First-principles data

When Al2Fe3MnB4 (space group Cm) is calculated with GGA-PBEsol, the E_form is -0.45 eV atom⁻¹.
When Ti8Al2C3N3 (space group P-3m1) is calculated with BLYP (remark: doubtful: it includes the strain energy of another functional's geometry), the E_form is -1.25 eV atom⁻¹.
When ZnGeSbP (space group I212121) is calculated with PET-OMat-S (machine-learned potential), the E_form is -0.05 eV atom⁻¹.
When Ir6FeCr (space group Pmma) is calculated with BEEF-vdW (remark: not the ground state; doubtful: it includes the strain energy of another functional's geometry), the E_form is -0.12 eV atom⁻¹.